Ge-I, N–vacancy complex (NGe–VGe), at the measured lattice, charge 0, spin 1/2, about Cs symmetry, nucleus: Ge with 3 Ge at 2.47 to 2.55 Å, 3.53 Å from the atom with the most spin, mean of 2 alike / DD-PBE0 on HSE06 geometries (remark: probably depends on the cell's size; sensitive to the k-mesh; the isotropic part lacks core polarization) / isotropic component of the germanium-73 hyperfine tensor: -28.5 MHz / b(⁷³Ge) (hyperfine tensor with A∥ = a + 2b): -1.67 MHz